Calculated properties

Pt₂Te₃(0001) grown on cobalt monosilicide (111) by r²SCAN+rVV10 => work of separation 1.47 J/m2, minimum distance across the interface d_min 2.47 Å, contact potential Vc -0.22 eV